First-principles data

Within r2SCAN meta-GGA, GaP in No. 216 (sheared along [-1-12] on (111), cell otherwise free to relax) is found to have a ΔV/V0 at shear strain γ = 21% of -0.2 %, a ΔV/V0 at shear strain γ = 24.5% of -0.1 %, a ΔV/V0 at shear strain γ = 28% of 0.0 %, a ΔV/V0 at shear strain γ = 30.2% of 0.1 %, a ΔV/V0 at shear strain γ = 31.5% of 0.2 % and a ΔV/V0 at shear strain γ = 33.2% of 0.3 %.
Within r2SCAN meta-GGA, ZrB2 in No. 191 (AlB2 prototype, [2-1-10] tensile loading, all other stresses zero) (remark: past the first instability in r2SCAN) is found to have a volume change at 12.5% tensile strain of 9.0 %, a volume change at 15% tensile strain of 10.8 %, a volume change at 17.5% tensile strain of 12.7 %, a volume change at 20% tensile strain of 14.5 %, a volume change at 22.5% tensile strain of 16.3 % and a volume change at 25% tensile strain of 18.1 %.
Within r2SCAN meta-GGA, PdSi in No. 62 (MnP structure with b < a < c, sheared on the (001) plane in the [010] direction, remaining stresses relaxed to zero) (remark: the structure may change to another form before the highest stress) is found to have a ΔV/V0 at shear strain γ = 11.4% of 0.5 %, a ΔV/V0 at shear strain γ = 12.2% of 0.6 % and a ΔV/V0 at shear strain γ = 14% of 0.7 %.
WC in No. 187 (WC prototype, isotropic in-plane tensile strain in (11-20), out-of-plane dimension relaxed) was studied in r2SCAN meta-GGA (remark: past the first instability in r2SCAN), where its relative volume change at 12% biaxial strain equals 20.2 %, its relative volume change at 14% biaxial strain equals 23.9 %, its relative volume change at 16% biaxial strain equals 27.5 % and its relative volume change at 18% biaxial strain equals 30.8 %.
PtAl2 in No. 225 (fluorite type, uniaxial deformation normal to (100), transverse strains held at zero) was studied in r2SCAN meta-GGA (remark: past the first instability in r2SCAN), where its volume change at 45% tensile strain equals 45.0 %, its volume change at 48% tensile strain equals 48.0 %, its volume change at 51% tensile strain equals 51.0 %, its volume change at 54% tensile strain equals 54.0 % and its volume change at 57% tensile strain equals 57.0 %.
Within r2SCAN meta-GGA, VN in Fm-3m (in tension along [100], other stresses relaxed) (remark: in r2SCAN the structure is unstable, or nearly so, even before it's strained; run without spin, though a magnetic state lies lower at the highest stress) is found to have a volume change at 15% tensile strain of 9.4 %, a volume change at 17.5% tensile strain of 11.0 % and a volume change at 20% tensile strain of 12.8 %.
A periodically ordered alloy containing 1 Ti_Ge per 16 Ge lattice sites in Ge in No. 227 (electrically neutral F-43m cell of Ge15Ti, shear loading along [11-2] on (111), fully relaxed apart from the imposed shear) was studied in r2SCAN meta-GGA, where its ΔV/V0 at shear strain γ = 1.4% equals 0.0 %, its ΔV/V0 at shear strain γ = 3.5% equals 0.0 %, its ΔV/V0 at shear strain γ = 7% equals -0.1 %, its ΔV/V0 at shear strain γ = 10.5% equals -0.2 %, its ΔV/V0 at shear strain γ = 14% equals -0.4 % and its ΔV/V0 at shear strain γ = 17.5% equals -0.6 %.
Within r2SCAN meta-GGA, an ordered alloy with Hf on 1 of 16 Mo sites in Mo in Im-3m (neutral Mo15Hf cell of symmetry Pm-3m, in tension along [100], other stresses relaxed) is found to have a volume change at 1% tensile strain of 0.5 %, a volume change at 2.5% tensile strain of 1.2 %, a volume change at 5% tensile strain of 2.4 %, a volume change at 7.5% tensile strain of 3.6 %, a volume change at 10% tensile strain of 4.6 % and a volume change at 12.5% tensile strain of 5.3 %.
Within DFT (PBEsol), Fe in No. 229 (sheared along [11-1] on (112), cell otherwise free to relax) (remark: past the first instability in PBEsol) is found to have a ΔV/V0 at shear strain γ = 24.5% of 3.1 %, a ΔV/V0 at shear strain γ = 28% of 3.7 %, a ΔV/V0 at shear strain γ = 31.5% of 4.3 %, a ΔV/V0 at shear strain γ = 35% of 4.8 % and a ΔV/V0 at shear strain γ = 38.5% of 4.9 %.
Within r2SCAN+rVV10, MoS2 in No. 194 (2H structure, tensile strain applied along [0001], other strain components free to relax) is found to have a volume change at 1% tensile strain of 0.9 %, a volume change at 2.5% tensile strain of 2.4 %, a volume change at 5% tensile strain of 4.8 %, a volume change at 7.5% tensile strain of 7.2 %, a volume change at 8.8% tensile strain of 8.4 % and a volume change at 10% tensile strain of 9.7 %.
Within r2SCAN meta-GGA, Mo3Al in No. 223 (Cr3Si prototype, [100] tensile loading, all other stresses zero) is found to have a volume change at 15% tensile strain of 9.3 % and a volume change at 17.5% tensile strain of 10.9 %.
ZnO in No. 186 (hexagonal wurtzite, stretched by the same strain along both axes in (10-10), thickness unconstrained) was studied in r2SCAN meta-GGA (remark: past the first instability in r2SCAN), where its relative volume change at 14% biaxial strain equals 11.9 %, its relative volume change at 15% biaxial strain equals 12.5 % and its relative volume change at 16% biaxial strain equals 15.5 %.
TiO2 in No. 141 (anatase structure, uniaxial tension along [001], all other stress components relaxed) was studied in r2SCAN meta-GGA (remark: past the first instability in r2SCAN), where its volume change at 17.5% tensile strain equals 5.9 %, its volume change at 20% tensile strain equals 6.7 %, its volume change at 22.5% tensile strain equals 7.5 % and its volume change at 25% tensile strain equals 8.3 %.
CoAl in No. 221 (under [111] uniaxial compressive stress) was studied in r2SCAN meta-GGA (remark: past the first instability in r2SCAN), where its volumetric strain (expansion positive) under 18% compressive strain equals -12.3 %, its volumetric strain (expansion positive) under 20% compressive strain equals -13.6 %, its volumetric strain (expansion positive) under 22% compressive strain equals -15.0 %, its volumetric strain (expansion positive) under 24% compressive strain equals -16.2 %, its volumetric strain (expansion positive) under 26% compressive strain equals -17.2 % and its volumetric strain (expansion positive) under 28% compressive strain equals -18.3 %.
Within r2SCAN meta-GGA, Al3Sc in No. 221 (L1_2 structure, at 2 GPa hydrostatic tension, uniaxial tension along [100], other stresses relaxed, stress and strain measured from the hydrostatically stretched state) (remark: past the first instability in r2SCAN) is found to have a volume change at 12.5% tensile strain of 9.0 %, a volume change at 15% tensile strain of 10.7 %, a volume change at 17.5% tensile strain of 12.4 %, a volume change at 20% tensile strain of 14.3 %, a volume change at 22.5% tensile strain of 16.4 % and a volume change at 25% tensile strain of 18.4 %.
Within r2SCAN meta-GGA, NbAl3 in No. 139 (D0₂₂, shear (110)/[1-10], all other stress components relaxed) (remark: past the first instability in r2SCAN) is found to have a ΔV/V0 at shear strain γ = 19.2% of 1.0 %, a ΔV/V0 at shear strain γ = 20.2% of 1.1 %, a ΔV/V0 at shear strain γ = 21% of 1.2 %, a ΔV/V0 at shear strain γ = 21.9% of 1.2 %, a ΔV/V0 at shear strain γ = 22.8% of 1.3 % and a ΔV/V0 at shear strain γ = 24.5% of 1.5 %.
SiO2 in No. 92 (α-cristobalite structure, shear system (001)[010], remaining stresses zero) was studied in r2SCAN meta-GGA, where its ΔV/V0 at shear strain γ = 6.1% equals -0.6 % and its ΔV/V0 at shear strain γ = 6.6% equals 0.0 %.
Within DFT (PBEsol), Co in No. 194 (sheared along [11-2-3] on (11-22), cell otherwise free to relax) is found to have a ΔV/V0 at shear strain γ = 1.4% of 0.0 %, a ΔV/V0 at shear strain γ = 3.5% of 0.1 %, a ΔV/V0 at shear strain γ = 7% of 0.3 %, a ΔV/V0 at shear strain γ = 8.8% of 0.5 %, a ΔV/V0 at shear strain γ = 10.5% of 0.7 % and a ΔV/V0 at shear strain γ = 11.2% of 0.8 %.
Mo2C in No. 60 (ζ-Fe2N type, a < c < b, (010)[100] shear, other stresses relaxed) was studied in r2SCAN meta-GGA (remark: past the first instability in r2SCAN), where its ΔV/V0 at shear strain γ = 17.5% equals 1.6 %, its ΔV/V0 at shear strain γ = 21% equals 2.3 %, its ΔV/V0 at shear strain γ = 24.5% equals 3.4 % and its ΔV/V0 at shear strain γ = 28% equals 4.8 %.
Within r2SCAN meta-GGA, Cu6Sn5 in C2/c (η′-phase structure, axes b < c < a, β = 98°, in shear on (110) along [-110], other stresses relaxed) is found to have a ΔV/V0 at shear strain γ = 19.2% of 1.9 %, a ΔV/V0 at shear strain γ = 21% of 2.3 % and a ΔV/V0 at shear strain γ = 24.5% of 4.2 %.
Si3N4 in No. 159 (α-Si3N4-type, uniaxial tension along [0001], other stresses relaxed) was studied in r2SCAN meta-GGA, where its volume change at 15% tensile strain equals 7.8 %, its volume change at 17.5% tensile strain equals 9.0 %, its volume change at 20% tensile strain equals 10.0 %, its volume change at 22.5% tensile strain equals 11.0 %, its volume change at 25% tensile strain equals 12.1 % and its volume change at 27.5% tensile strain equals 12.9 %.
WSi2 in No. 139 (C11b-type, [111] tensile loading, transverse and shear stresses relaxed) was studied in r2SCAN meta-GGA, where its volume change at 1% tensile strain equals 0.7 %, its volume change at 2.5% tensile strain equals 1.8 %, its volume change at 5% tensile strain equals 3.6 %, its volume change at 7.5% tensile strain equals 5.4 % and its volume change at 10% tensile strain equals 7.0 %.
Ni2Si in No. 62 (Co2Si structure with b < a < c, sheared on the (010) plane in the [100] direction, remaining stresses relaxed to zero) was studied in r2SCAN meta-GGA, where its ΔV/V0 at shear strain γ = 1.4% equals 0.0 %, its ΔV/V0 at shear strain γ = 3.5% equals 0.0 %, its ΔV/V0 at shear strain γ = 7% equals 0.1 %, its ΔV/V0 at shear strain γ = 10.5% equals 0.3 %, its ΔV/V0 at shear strain γ = 11.4% equals 0.3 % and its ΔV/V0 at shear strain γ = 12.2% equals 0.4 %.
Within r2SCAN meta-GGA, TiAl in P4/mmm (L10 structure, in uniaxial strain normal to (001), lateral lattice held) (remark: run without spin, though a magnetic state lies lower at the highest stress; past the first instability in r2SCAN) is found to have a volume change at 42% tensile strain of 42.0 %.
Within r2SCAN meta-GGA, ZrN in Fm-3m (in compression along [100], other stresses relaxed) (remark: past the first instability in r2SCAN) is found to have a volumetric strain (expansion positive) under 23.5% compressive strain of -7.7 %, a volumetric strain (expansion positive) under 24% compressive strain of -6.7 %, a volumetric strain (expansion positive) under 24.7% compressive strain of -5.6 % and a volumetric strain (expansion positive) under 25% compressive strain of -3.2 %.
V2AlC in P63/mmc (MAX-phase structure, in tension along [10-10], other stresses relaxed) was studied in r2SCAN meta-GGA, where its volume change at 30% tensile strain equals 15.7 % and its volume change at 32.5% tensile strain equals 16.5 %.